First-principles data

compound, symmetry, case, method, remark, defect formation enthalpy ΔH_f [eV]
TiWP2, No. 164, "neutral Ti_W center, supercell size: 36 atoms, reference: pure elements", BEEF-vdW, -, -1.39
In3GaAs4, No. 156, "neutral Vac_In center (site 2 of 3), supercell size: 32 atoms, reference: pure elements", PET-OMAD-S (machine-learned potential), -, 3.11
CaRuFeP2, No. 119, "neutral Vac_P center, supercell size: 25 atoms, reference: pure elements", SevenNet-0 (machine-learned potential), -, 2.85
Ti2Si3, No. 69, "neutral H_i center, 30-site supercell, μ_Si at the Si-rich limit", PET-OMAD-S (machine-learned potential), -, 0.33
C15 YbCo2, -, "neutral Co_Yb center, 24-site supercell, μ_Co at the Co-rich limit", r²SCAN, doubtful: it includes the strain energy of another functional's geometry, 0.66
ScCr2Pd9, No. 123, "neutral Vac_Pd center (site 3 of 4), supercell size: 48 atoms, reference: pure elements", r²SCAN, not the ground state, 1.58
Hf4ZrC2N3, I4mm, "neutral Zr vacancy, 50-atom cell, from the pure elements", PET-OMat-S (machine-learned potential), -, 5.94
La2Pt3InSi4, No. 115, "neutral Pt_Si center (site 2 of 3), supercell size: 30 atoms, reference: pure elements", GGA-PBEsol, -, 1.35
Ti2FeRh5B2, No. 127, "neutral Vac_Ti center, supercell size: 40 atoms, reference: pure elements", GGA-PBEsol, -, 3.19
La3IrAu, No. 63, "neutral H_i center, supercell size: 30 atoms, reference: pure elements", SevenNet-l3i5 (machine-learned potential), -, -0.76
Ru3PdAl4, No. 47, "neutral Pd_Al center (next to 6 Al, 2 Pd and 6 Ru), supercell size: 32 atoms, reference: pure elements", r²SCAN, -, 2.59
CrPd6In, P4/mmm, "neutral Pd-on-In antisite, 32-atom cell, from the pure elements", LDA, doubtful: it includes the strain energy of another functional's geometry, 1.79
Sc4Ga2CN, No. 164, "neutral N_Sc center (next to 3 C), supercell size: 32 atoms, reference: pure elements", SG4, doubtful: it includes the strain energy of another functional's geometry, 5.56
Mg4Cu5Zn, No. 123, "neutral Mg_Zn center, supercell size: 40 atoms, reference: pure elements", SOGGA, doubtful: it includes the strain energy of another functional's geometry, 0.11
Cd3HgZnS5, P1, "neutral Cd vacancy (site 3 of 3), 30-atom cell, from the pure elements", HSE, doubtful: it includes the strain energy of another functional's geometry, 5.17
Ti5Te8, No. 12, "neutral Vac_Te center (site 2 of 3), 26-site supercell, μ_Te at the Te-rich limit", mBEEF, doubtful: it includes the strain energy of another functional's geometry, 2.34
CaMg2S3, No. 71, "neutral Vac_Ca center, supercell size: 30 atoms, reference: pure elements", r2SCAN+rVV10, -, 7.69
CdSnBi2, No. 122, "neutral Vac_Sn center, supercell size: 32 atoms, reference: pure elements", GGA-PBEsol, -, 1.15
Na2MgZrSe4, No. 10, "neutral Vac_Mg center, supercell size: 32 atoms, reference: pure elements", PET-OMat-S (machine-learned potential), -, 4.29
TiWCo3Al3, No. 115, "neutral Vac_Co center (next to 4 Al, 4 Co and 4 W), supercell size: 32 atoms, reference: pure elements", HSE, doubtful: it includes the strain energy of another functional's geometry, 2.54
TaFe2Ni9, No. 123, "neutral Vac_Ni center (site 3 of 4), supercell size: 48 atoms, reference: pure elements", SevenNet-0 (machine-learned potential), -, 1.27
O3-type NaTiS2, -, "neutral Na_i center, supercell size: 28 atoms, reference: pure elements", PET-MAD-S 1.6 (machine-learned potential), -, 1.74
NbRu3Co2Al4, No. 99, "neutral Vac_Al center (site 3 of 4), supercell size: 40 atoms, reference: pure elements", GGA-PBEsol, -, 4.46
MgIn2SnO6, No. 146, "neutral Mg_In center (site 2 of 2), supercell size: 40 atoms, reference: pure elements", PBEsol+D3(BJ), doubtful: it includes the strain energy of another functional's geometry, -0.18